Computed values

At the PW6B95-D3(BJ)//ωB97X-D3(BJ) level, the product complex of the gas-phase protolysis Mo(CH2CHCH2)Cp(CO)2 + N2H4 → Mo(CH2CHCH2)(NH2NH)(CO)2 + CpH (singlet) (remark: not checked against measurements) shows a H − H(separated reactants) at 298 K of 99.7 kJ/mol. At the r2SCAN-D4//ωB97X-D3(BJ) level, the gas-phase dissociation RhMe3 → RhMe2 + CH3 (remark: not checked against measurements) shows a BDE at 0 K of 2.45 eV. At the harmonic transition-state theory on r2SCAN+rVV10//rev-vdW-DF2 level, CH2OH(a) → HCHO(a) + H(a) on the Si-terminated (10-12) face of NbSi2 (remark: the same calculation in rev-vdW-DF2 missed its lab check on barriers; the surface itself rearranges) shows a base-10 logarithm of the per-site reverse rate constant in s⁻¹ at 300 °C and unit coverages of -0.3. According to rev-vdW-DF2, the reaction Ta(N(CH3)2)2* + H* → Ta(N(CH3)2)* + HN(CH3)2* on Al-terminated Al3Ta(110) (remark: this method puts whole depositions too far uphill) has a reaction energy with each species adsorbed separately of 0.39 eV. According to PBEsol ΔSCF on r2SCAN geometries, a Ti atom (bonded to 2 C at 2.08 Å and 3 Al at 2.82 to 3.12 Å; 2.2 Å into the electrode from the electrode's outer plane) in a stack of HfO2 (amorphous) contacted on both sides by Ti3AlC(001) (remark: atoms' shifts narrowly missed their lab check; one small model of the interface; the stack's own moments are left out) has a Ti 2p3/2 BE (vs. EF, calibrated to one measured line) of 454.46 eV, a ΔEB(Ti 2p) relative to the mean line inside the electrode of -0.16 eV, a ΔEB(Ti 2p, initial state) relative to the electrode interior mean of -0.17 eV and a final-state term of ΔEB(Ti 2p) relative to the mean EB in the electrode interior of 0.01 eV. At the hybrid DFT (HSE06) level, F_O–N_O in m-HfO2 (charge -1, spin 1/2, on the O site with 4 Hf at a mean 2.20 Å and the O site with 3 Hf at a mean 2.08 Å, about C1 symmetry, nucleus: Hf with 7 O at 2.07 to 2.24 Å, 3.19 Å from the atom with the most spin) (remark: hardly checked against measurements for such a metal; the orbital term is left out, and may be large; the isotropic part lacks core polarization) shows an isotropic hyperfine coupling constant of ¹⁷⁷Hf of -19.0 MHz and a ¹⁷⁷Hf anisotropic hyperfine parameter b (A∥ = a + 2b) of 6.29 MHz. At the HISS level, one absorbed water molecule (undissociated or split into a hydroxyl pair) in an amorphous oxide with cation ratio In:Ga:Zn = 1:3:6 (at a site beside a void where it rests at charge 0 as two hydroxyls, with O bonded to Ga at 1.86 Å, Ga at 1.90 Å, and O bonded to Zn at 1.97 Å, Zn at 2.04 Å, Zn at 2.07 Å) (remark: a learned potential made the glass; not checked against measurements, and a related check on crystals missed; one site in one model) shows an energy of the hydroxyl pair with respect to the undissociated molecule of -1.01 eV. According to DFT (r2SCAN), an O atom (bonded to 2 In and 2 Zn; 3.56 Å from the defect) at interstitial H (charge -1; as a hydroxyl; nearest metals In at 2.7 Å, In at 2.8 Å, In at 2.8 Å, Ga at 2.8 Å and Ga at 2.9 Å) in amorphous InGaZnO4 of low density (4.75 g/cm³) (remark: such values missed their lab check; a learned potential made the glass; it may ionize in a larger cell; metals trap two of the electrons, and in HSE06 such forms are almost never as stable as charge +1; includes a lasting rearrangement of the glass) has a ¹⁷O C_Q of -3.06 MHz and an asymmetry parameter of the nuclear quadrupole interaction of 0.50. According to optB88-vdW//rev-vdW-DF2, the reaction cyclo[C(CH2CH3)(Si)CHCHCHCH]* → (EtCp)* + Si* on Si-terminated CoSi2(111) (remark: not checked against measurements) has a reaction energy with each species adsorbed separately of 0.13 eV. At the PBE0-D3(BJ)//ωB97X-D3(BJ) level, the gas-phase dissociative ionization e⁻ + HfCl3(NMe2) → HfCl2(NMe2) + Cl⁺ + 2 e⁻ (remark: not checked against measurements) shows a thermochemical threshold at 0 K of 18.21 eV. At the RPBE-D3//r2SCAN+rVV10 level, atomic H adsorbed on α-cristobalite SiO2(101) with 4.9 F per nm² (coverage 0.61 per nm²) (remark: not checked against measurements) shows an E_slab+ads − E_slab − E_ads,free of -0.05 eV and an adsorption energy E_ads, with ½ E(H2) as the adsorbate reference of 2.24 eV. At the PBEsol ΔSCF on r2SCAN+rVV10 geometries level, an S atom (in ClOS; bonded to O and Cl) of reacted SOCl2 (split into ClOS (on Si) and Cl (on Si)) on Si(100)-(2×1) with two H atoms per dimer, one at each end (coverage 0.85 per nm²) (remark: its lab check passed, but had no case like this; other products may be lower; less sure, as electrons probably drifted into a level that the hole pulls down) shows a S 2p3/2 binding energy (referenced to the vacuum level of the adsorbate-free surface, calibrated to one measured line) of 169.24 eV.